Simulation summary

At the LDA level, vacancy-compensated N-doped tetragonal HfO2 (P42/nmc), with N on 3.12% of anion sites and vacancies on 1.56% of O sites (coherent with the polar phase's (111) plane at 0% biaxial strain, in its own energetically preferred orientation, Hf32O61N2 simulation cell) (remark: not checked against measurements; the tetragonal cell is distorted, and is tetragonal only on average) shows a min(apc, bpc, cpc) of 5.031 angstrom, a bpc (apc ≤ bpc ≤ cpc) of 5.047 angstrom and a maximum pseudocubic lattice parameter of 5.089 angstrom. At the r²SCAN+rVV10 level, antipolar orthorhombic Pbca ZrO2 with cation fractions of 3.12% scandium and 3.12% tantalum (relaxed lattice parameters and positions (zero stress), one Zr30ScTaO64 SQS, no configurational averaging) (remark: not checked against measurements) shows a min(apc, bpc, cpc) of 5.025 angstrom, a bpc (apc ≤ bpc ≤ cpc) of 5.077 angstrom and a maximum pseudocubic lattice parameter of 5.252 angstrom. At the r2SCAN level, monoclinic (P21/c) ZrO2 with Mn on 3.12% of the cation sites and compensating vacancies on 1.56% of the O sites (stress-free, one quasi-random Zr31MnO63 cell) (remark: not checked against measurements) shows a min(apc, bpc, cpc) of 5.160 angstrom, a bpc (apc ≤ bpc ≤ cpc) of 5.212 angstrom and a maximum pseudocubic lattice parameter of 5.336 angstrom. According to HSE06, monoclinic (P21/c) HfO2 with Ta on 6.25% of the cation sites and N on 3.12% of the anion sites (stress-free, one quasi-random Hf30Ta2O62N2 cell) (remark: not checked against measurements) has a min(apc, bpc, cpc) of 5.117 angstrom, a bpc (apc ≤ bpc ≤ cpc) of 5.163 angstrom and a maximum pseudocubic lattice parameter of 5.301 angstrom. At the LDA level, tetragonal (P42/nmc) HfO2 with Si on 12.5% of the cation sites, with the dopants filling adjacent cation planes in turn, normal to the polar phase's b axis (stress-free, Hf28Si4O64 cell) (remark: not checked against measurements) shows a min(apc, bpc, cpc) of 4.922 angstrom, a bpc (apc ≤ bpc ≤ cpc) of 5.024 angstrom and a maximum pseudocubic lattice parameter of 5.030 angstrom. According to r2SCAN, Ti-substituted Pbca ZrO2 (antipolar orthorhombic), Ti/(all cations) = 37.5% (relaxed lattice parameters and positions (zero stress), one Zr20Ti12O64 SQS, no configurational averaging) (remark: not checked against measurements) has a min(apc, bpc, cpc) of 4.913 angstrom, a bpc (apc ≤ bpc ≤ cpc) of 4.996 angstrom and a maximum pseudocubic lattice parameter of 5.161 angstrom. According to LDA, monoclinic P21/c Hf0.5Zr0.5O2 doped with 6.25% Ti on the cation sites (epitaxially strained to the (001) plane of the polar phase at -2% biaxial strain, in its own lowest-energy orientation, single Hf15Zr15Ti2O64 SQS) (remark: not checked against measurements) has a min(apc, bpc, cpc) of 4.876 angstrom, a bpc (apc ≤ bpc ≤ cpc) of 5.082 angstrom and a maximum pseudocubic lattice parameter of 5.289 angstrom. According to r2SCAN, Gd/Ta co-substituted Hf0.5Zr0.5O2 (monoclinic, P21/c) with cation fractions of 12.5% and 12.5%, respectively (relaxed lattice parameters and positions (zero stress), one Hf12Zr12Gd4Ta4O64 SQS, no configurational averaging) (remark: not checked against measurements) has a min(apc, bpc, cpc) of 5.155 angstrom, a bpc (apc ≤ bpc ≤ cpc) of 5.239 angstrom and a maximum pseudocubic lattice parameter of 5.327 angstrom. According to r2SCAN, O-deficient, Y-doped monoclinic HfO2 (P21/c), 6.25% of cation sites holding Y and 1.56% of O sites empty for charge neutrality (epitaxially strained to the (111) plane of the polar phase at +2% biaxial strain, in its own lowest-energy orientation, single Hf30Y2O63 SQS) (remark: not checked against measurements) has a min(apc, bpc, cpc) of 4.972 angstrom, a bpc (apc ≤ bpc ≤ cpc) of 5.136 angstrom and a maximum pseudocubic lattice parameter of 5.321 angstrom. According to r²SCAN+rVV10, antipolar orthorhombic Pbca HfO2 with cation fractions of 6.25% lutetium and 6.25% tantalum (relaxed lattice parameters and positions (zero stress), one Hf28Lu2Ta2O64 SQS, no configurational averaging) (remark: not checked against measurements) has a min(apc, bpc, cpc) of 4.995 angstrom, a bpc (apc ≤ bpc ≤ cpc) of 5.052 angstrom and a maximum pseudocubic lattice parameter of 5.220 angstrom. At the PBEsol level, Sc-doped, O-deficient tetragonal ZrO2 (P42/nmc) with Sc on 6.25% of cation sites and compensating vacancies on 1.56% of O sites (epitaxially strained to the (001) plane of the polar phase at 0% biaxial strain, in its own lowest-energy orientation, single Zr30Sc2O63 SQS) (remark: not checked against measurements) shows a min(apc, bpc, cpc) of 5.050 angstrom, a bpc (apc ≤ bpc ≤ cpc) of 5.059 angstrom and a maximum pseudocubic lattice parameter of 5.246 angstrom. At the r²SCAN+rVV10 level, tetragonal (P42/nmc) ZrO2 with Ga on 3.12% of the cation sites, Sc on 3.12% of the cation sites and compensating vacancies on 1.56% of the O sites (stress-free, one quasi-random Zr30GaScO63 cell) (remark: not checked against measurements) shows a min(apc, bpc, cpc) of 5.076 angstrom, a bpc (apc ≤ bpc ≤ cpc) of 5.076 angstrom and a maximum pseudocubic lattice parameter of 5.176 angstrom. According to HSE06, t-phase (P42/nmc) Hf0.5Zr0.5O2 with Al and Ti dopants on 12.5% and 6.25% of the cation sites and compensating vacancies on 3.12% of the O sublattice (relaxed lattice parameters and positions (zero stress), one Hf13Zr13Al4Ti2O62 SQS, no configurational averaging) (remark: not checked against measurements; the tetragonal cell is distorted, and is tetragonal only on average) has a min(apc, bpc, cpc) of 5.035 angstrom, a bpc (apc ≤ bpc ≤ cpc) of 5.045 angstrom and a maximum pseudocubic lattice parameter of 5.228 angstrom. According to HSE06, Ga/V co-substituted Hf0.5Zr0.5O2 (monoclinic, P21/c) with cation fractions of 9.38% and 9.38%, respectively (relaxed lattice parameters and positions (zero stress), one Hf13Zr13Ga3V3O64 SQS, no configurational averaging) (remark: not checked against measurements) has a min(apc, bpc, cpc) of 5.087 angstrom, a bpc (apc ≤ bpc ≤ cpc) of 5.096 angstrom and a maximum pseudocubic lattice parameter of 5.358 angstrom. According to LDA, La-doped, O-deficient tetragonal ZrO2 (P42/nmc) with La on 12.5% of cation sites and compensating vacancies on 3.12% of O sites (epitaxially strained to the (001) plane of the polar phase at -2% biaxial strain, in its own lowest-energy orientation, single Zr28La4O62 SQS) (remark: not checked against measurements) has a min(apc, bpc, cpc) of 4.992 angstrom, a bpc (apc ≤ bpc ≤ cpc) of 5.099 angstrom and a maximum pseudocubic lattice parameter of 5.181 angstrom. At the PBEsol level, antipolar orthorhombic (Pbca) HfO2 with Ce on 12.5% of the cation sites, with the dopants filling adjacent cation planes in turn, normal to the polar phase's a axis (fully relaxed Hf28Ce4O64 supercell) shows a min(apc, bpc, cpc) of 5.048 angstrom, a bpc (apc ≤ bpc ≤ cpc) of 5.091 angstrom and a maximum pseudocubic lattice parameter of 5.261 angstrom. According to PBEsol, N-substituted m-phase HfO2 (P21/c) with an anion-site N fraction of 9.38% and a compensating O-vacancy fraction of 4.69% (fully relaxed Hf32O55N6 supercell) (remark: not checked against measurements) has a min(apc, bpc, cpc) of 5.109 angstrom, a bpc (apc ≤ bpc ≤ cpc) of 5.152 angstrom and a maximum pseudocubic lattice parameter of 5.267 angstrom. At the PBEsol level, HfO2:Y,Ge (Pbcn, cation fractions 12.5% Y and 6.25% Ge, compensating V_O on 3.12% of O sites) (relaxed lattice parameters and positions (zero stress), one Hf26Y4Ge2O62 SQS, no configurational averaging) (remark: not checked against measurements) shows a min(apc, bpc, cpc) of 4.970 angstrom, a bpc (apc ≤ bpc ≤ cpc) of 5.184 angstrom and a maximum pseudocubic lattice parameter of 5.679 angstrom. At the r²SCAN+rVV10 level, monoclinic (P21/c) Hf0.5Zr0.5O2 with Sc on 6.25% of the cation sites and compensating vacancies on 1.56% of the O sites (stress-free, one quasi-random Hf15Zr15Sc2O63 cell) (remark: not checked against measurements) shows a min(apc, bpc, cpc) of 5.119 angstrom, a bpc (apc ≤ bpc ≤ cpc) of 5.193 angstrom and a maximum pseudocubic lattice parameter of 5.283 angstrom. At the PBEsol level, lanthanum and tantalum co-doped o-Hf0.5Zr0.5O2 (Pbcn), dopant contents 3.12% La and 3.12% Ta of cation sites (relaxed lattice parameters and positions (zero stress), one Hf15Zr15LaTaO64 SQS, no configurational averaging) (remark: not checked against measurements) shows a min(apc, bpc, cpc) of 4.969 angstrom, a bpc (apc ≤ bpc ≤ cpc) of 5.202 angstrom and a maximum pseudocubic lattice parameter of 5.682 angstrom. At the r2SCAN level, monoclinic (P21/c) Hf0.5Zr0.5O2 with La on 6.25% of the cation sites and compensating vacancies on 1.56% of the O sites (clamped to the polar phase's (111) plane at +3% biaxial strain, in its own lowest orientation, one quasi-random Hf15Zr15La2O63 cell) (remark: not checked against measurements) shows a min(apc, bpc, cpc) of 5.034 angstrom, a bpc (apc ≤ bpc ≤ cpc) of 5.201 angstrom and a maximum pseudocubic lattice parameter of 5.372 angstrom. At the r²SCAN+rVV10 level, t-phase (P42/nmc) ZrO2 with Al and Ce dopants on 6.25% and 3.12% of the cation sites and compensating vacancies on 1.56% of the O sublattice (relaxed lattice parameters and positions (zero stress), one Zr29Al2CeO63 SQS, no configurational averaging) (remark: not checked against measurements) shows a min(apc, bpc, cpc) of 5.081 angstrom, a bpc (apc ≤ bpc ≤ cpc) of 5.100 angstrom and a maximum pseudocubic lattice parameter of 5.215 angstrom. At the r²SCAN+rVV10 level, calcium-doped ZrO2 in the polar Pca2_1 phase, Ca on 3.12% of cation sites with compensating V_O on 1.56% of O sites (epitaxially strained to the (001) plane of the polar phase at +3% biaxial strain, in its own lowest-energy orientation, single Zr31CaO63 SQS) (remark: not checked against measurements) shows a min(apc, bpc, cpc) of 4.976 angstrom, a bpc (apc ≤ bpc ≤ cpc) of 5.217 angstrom and a maximum pseudocubic lattice parameter of 5.431 angstrom. At the r²SCAN+rVV10 level, Ge-doped m-ZrO2 (space group P21/c), 6.25 cat.% Ge, with uncompensated O vacancies at 1.56% of O sites (relaxed lattice parameters and positions (zero stress), one Zr30Ge2O63 SQS, no configurational averaging) (remark: not checked against measurements) shows a min(apc, bpc, cpc) of 5.123 angstrom, a bpc (apc ≤ bpc ≤ cpc) of 5.205 angstrom and a maximum pseudocubic lattice parameter of 5.317 angstrom. At the PBEsol level, charge-compensated Gd-doped HfO2, space group Pbcn (No. 60), 6.25% cation-site doping, 1.56% of O sites vacant (relaxed lattice parameters and positions (zero stress), one Hf30Gd2O63 SQS, no configurational averaging) (remark: not checked against measurements) shows a min(apc, bpc, cpc) of 4.963 angstrom, a bpc (apc ≤ bpc ≤ cpc) of 5.200 angstrom and a maximum pseudocubic lattice parameter of 5.654 angstrom. At the LDA level, O-deficient, Ga-doped monoclinic Hf0.5Zr0.5O2 (P21/c), 12.5% of cation sites holding Ga and 3.12% of O sites empty for charge neutrality (epitaxially strained to the (001) plane of the polar phase at -2% biaxial strain, in its own lowest-energy orientation, single Hf14Zr14Ga4O62 SQS) (remark: not checked against measurements) shows a min(apc, bpc, cpc) of 4.875 angstrom, a bpc (apc ≤ bpc ≤ cpc) of 5.088 angstrom and a maximum pseudocubic lattice parameter of 5.303 angstrom. At the LDA level, polar orthorhombic (Pca21) HfO2 with Ca on 3.12% of the cation sites and compensating vacancies on 1.56% of the O sites (clamped to the polar phase's (111) plane at -3% biaxial strain, in its own lowest orientation, one quasi-random Hf31CaO63 cell) (remark: not checked against measurements) shows a min(apc, bpc, cpc) of 4.944 angstrom, a bpc (apc ≤ bpc ≤ cpc) of 4.963 angstrom and a maximum pseudocubic lattice parameter of 5.120 angstrom. At the HSE06 level, Ca/Mo co-substituted ZrO2 (monoclinic, P21/c) with cation fractions of 3.12% and 3.12%, respectively (relaxed lattice parameters and positions (zero stress), one Zr30CaMoO64 SQS, no configurational averaging) (remark: not checked against measurements) shows a min(apc, bpc, cpc) of 5.155 angstrom, a bpc (apc ≤ bpc ≤ cpc) of 5.196 angstrom and a maximum pseudocubic lattice parameter of 5.332 angstrom. At the r2SCAN level, O-deficient, Al-doped monoclinic ZrO2 (P21/c), 12.5% of cation sites holding Al and 3.12% of O sites empty for charge neutrality (relaxed lattice parameters and positions (zero stress), one Zr28Al4O62 SQS, no configurational averaging) (remark: not checked against measurements) shows a min(apc, bpc, cpc) of 5.088 angstrom, a bpc (apc ≤ bpc ≤ cpc) of 5.190 angstrom and a maximum pseudocubic lattice parameter of 5.281 angstrom. At the LDA level, antipolar orthorhombic (Pbca) Hf0.5Zr0.5O2 with Mg on 3.12% of the cation sites and compensating vacancies on 1.56% of the O sites (clamped to the polar phase's (001) plane at -1% biaxial strain, in its own lowest orientation, one quasi-random Zr16Hf15MgO63 cell) (remark: not checked against measurements) shows a min(apc, bpc, cpc) of 4.946 angstrom, a bpc (apc ≤ bpc ≤ cpc) of 5.054 angstrom and a maximum pseudocubic lattice parameter of 5.136 angstrom. According to PBEsol, ZrO2 + 3.12 at.% Ni (cation basis), orthorhombic Pbca, antipolar, with 1.56% of O sites empty to balance the dopant charge (relaxed lattice parameters and positions (zero stress), one Zr31NiO63 SQS, no configurational averaging) (remark: not checked against measurements) has a min(apc, bpc, cpc) of 5.018 angstrom, a bpc (apc ≤ bpc ≤ cpc) of 5.083 angstrom and a maximum pseudocubic lattice parameter of 5.242 angstrom. At the PBEsol level, Nd-doped, O-deficient tetragonal HfO2 (P42/nmc) with Nd on 12.5% of cation sites and compensating vacancies on 3.12% of O sites (relaxed lattice parameters and positions (zero stress), one Hf28Nd4O62 SQS, no configurational averaging) (remark: not checked against measurements; the tetragonal cell is distorted, and is tetragonal only on average) shows a min(apc, bpc, cpc) of 5.108 angstrom, a bpc (apc ≤ bpc ≤ cpc) of 5.117 angstrom and a maximum pseudocubic lattice parameter of 5.160 angstrom.